Q: What does BEEF-vdW give for Sn substituting for Ti (5-fold site) in Ti₄N₃ (space group No. 65) (site fraction 1/16)?
A: The density of states within about 0.4 eV of the Fermi level is 0.532 states/eV per atom.

Q: What does r2SCAN give for Fe substituting for Ru in Ta₃Ru (space group No. 123) (site fraction 1/8)?
A: The density of states within about 0.4 eV of the Fermi level is 0.506 states/eV per atom, the spin polarisation near the Fermi level is 6.78 %, the net spin moment of the cell is 1.044 μB and the largest spin moment on one atom is 1.884 μB.

Task: estimate the r2SCAN result for Sc4SnC2Se (space group P-6m2).
Answer: density of states within about 0.4 eV of the Fermi level 0.220 states/eV per atom

Task: estimate the HISS result for Ni substituting for Rh (next to 3 Cr and 9 Rh) in CrRh3 (space group P-6m2) (1 in 27) (remark: doubtful: the cells may differ in a second way, such as a distortion that only some of them made, so their differences needn't come from the stated change).
Answer: density of states within about 0.4 eV of the Fermi level 0.650 states/eV per atom

Q: What does LDA give for Ir substituting for Rh (next to 12 Rh) in Rh₃Pd (space group No. 123) (site fraction 1/24)?
A: The density of states within about 0.4 eV of the Fermi level is 1.462 states/eV per atom.

Task: estimate the HISS result for PdBiSe (space group No. 156).
Answer: density of states within about 0.4 eV of the Fermi level 0.335 states/eV per atom

Task: estimate the PBEsol result for C substituting for B in Cr2B (space group I4/mcm) (1 in 8).
Answer: density of states within about 0.4 eV of the Fermi level 0.829 states/eV per atom

Q: What does SCAN+rVV10 give for Sn substituting for Ge in ZrPtGe (space group No. 186) (site fraction 1/12)?
A: The density of states within about 0.4 eV of the Fermi level is 0.246 states/eV per atom.

Task: estimate the r2SCAN result for a neutral vacant Y site in Y₂ZrZn₃ (space group No. 164) (36 atoms per supercell).
Answer: density of states within about 0.4 eV of the Fermi level 0.882 states/eV per atom

Task: estimate the HSE06 result for Hf₂Zr₅TaON₇ (space group No. 1) (middle one of the dopant pairs).
Answer: density of states within about 0.4 eV of the Fermi level 0.246 states/eV per atom

Q: What does r2SCAN give for Sr2NiZn3Ga4 (space group C222)?
A: The density of states within about 0.4 eV of the Fermi level is 0.445 states/eV per atom.

Q: What does PBEsol give for Ir₈SiO₁₅ (space group No. 1) (dopants on mutually distant sites)?
A: The density of states within about 0.4 eV of the Fermi level is 0.573 states/eV per atom and the interaction energy of the pair (negative for attraction) is -0.461 eV.

Q: What does HSE06 give for a neutral vacant Sr site in Sr₂Fe₃O₃S₂ (space group No. 55) (40 atoms per supercell)?
A: The density of states within about 0.4 eV of the Fermi level is 0.049 states/eV per atom, the spin polarisation near the Fermi level is -30.58 %, the net spin moment of the cell is 50 μB and the largest spin moment on one atom is 3.755 μB.

Task: estimate the r2SCAN result for Al substituting for Sn (next to 3 Si and 1 Sn) in Sn₃Ge₂Si₇ (space group No. 8) (16.7% Al doping).
Answer: density of states within about 0.4 eV of the Fermi level 0.108 states/eV per atom

Q: What does PBEsol give for Tl substituting for In in MgIn₂Ga₂ (space group No. 127) (site fraction 1/12)?
A: The density of states within about 0.4 eV of the Fermi level is 0.446 states/eV per atom.

Task: estimate the HSE06 result for Pt₆Ni₅Al (space group No. 12).
Answer: density of states within about 0.4 eV of the Fermi level 0.294 states/eV per atom, spin polarisation near the Fermi level -28.58 % and largest spin moment on one atom 1.284 μB

Q: What does N12 give for a neutral vacant Rh site in TaRhCu₄ (space group No. 216) (24 atoms per supercell)?
A: The density of states within about 0.4 eV of the Fermi level is 0.455 states/eV per atom.

Q: What does PBEsol give for Ta substituting for Mo in Ti₃Mo₂Ni (space group No. 123) (site fraction 1/8)?
A: The density of states within about 0.4 eV of the Fermi level is 1.082 states/eV per atom.

Task: estimate the BEEF-vdW result for a neutral Y vacancy (site 3 of 3) in Y5C (space group R-3m) (24-atom cell).
Answer: density of states within about 0.4 eV of the Fermi level 1.329 states/eV per atom

Q: What does PBEsol give for NbPt₂Al₅ (space group No. 69)?
A: The density of states within about 0.4 eV of the Fermi level is 0.442 states/eV per atom.

Task: estimate the PBEsol result for a neutral vacant Si site (site 8 of 9) in Sn₄GeSi₉ (space group No. 8) (42 atoms per supercell) (remark: doubtful: a label or description may not fit the structure that was computed).
Answer: density of states within about 0.4 eV of the Fermi level 0.186 states/eV per atom

Q: What does PBEsol give for Se substituting for S in ZrPS (space group No. 12) (site fraction 1/10)?
A: The density of states within about 0.4 eV of the Fermi level is 0.185 states/eV per atom.

Q: What does TM give for NbS (space group No. 164)?
A: The density of states within about 0.4 eV of the Fermi level is 0.632 states/eV per atom.

Task: estimate the r2SCAN+SOC result for ScRh₄In₃ (space group No. 12).
Answer: density of states within about 0.4 eV of the Fermi level 0.436 states/eV per atom

Task: estimate the r2SCAN+SOC result for Y₄ScS₅ (space group No. 139).
Answer: density of states within about 0.4 eV of the Fermi level 0.471 states/eV per atom

Task: estimate the r2SCAN result for Mn₄Fe₄PdPtNi₂ (space group No. 8).
Answer: density of states within about 0.4 eV of the Fermi level 0.862 states/eV per atom, spin polarisation near the Fermi level -37.46 % and largest spin moment on one atom 3.422 μB

Task: estimate the PBEsol result for Si substituting for O (site 1 of 2) in CaNi₄O₈ (space group No. 166) (site fraction 1/16) (remark: doubtful).
Answer: density of states within about 0.4 eV of the Fermi level 0.401 states/eV per atom, spin polarisation near the Fermi level 48.48 %, net spin moment of the cell 3.993 μB and largest spin moment on one atom 0.806 μB

Q: What does PBEsol give for Co substituting for Ni in ScRhNi4 (space group F-43m) (1 in 16)?
A: The density of states within about 0.4 eV of the Fermi level is 1.542 states/eV per atom, the spin polarisation near the Fermi level is -28.29 %, the net spin moment of the cell is 8.333 μB and the largest spin moment on one atom is 1.600 μB.

Q: What does HSE06 give for a neutral Nb interstitial in VNbMo2O10 (space group P4mm) (28-atom cell)?
A: The density of states within about 0.4 eV of the Fermi level is 0.013 states/eV per atom, the net spin moment of the cell is 3 μB and the largest spin moment on one atom is 1.432 μB.

Task: estimate the MS-B86bl result for Sc₄O (space group No. 221).
Answer: density of states within about 0.4 eV of the Fermi level 1.393 states/eV per atom

Q: What does PBEsol give for a neutral vacant Sn site (site 2 of 2) in Ni₃Ag₃Sn₂ (space group No. 25) (32 atoms per supercell)?
A: The density of states within about 0.4 eV of the Fermi level is 0.660 states/eV per atom.

Task: estimate the HSE06 result for a neutral Te antisite on the As site (site 1 of 3) in Sc₆As₅Te (space group No. 12) (36 atoms per supercell) (remark: doubtful: the average over energy may be far from the value at the Fermi level itself, and can even change the other way).
Answer: density of states within about 0.4 eV of the Fermi level 0.208 states/eV per atom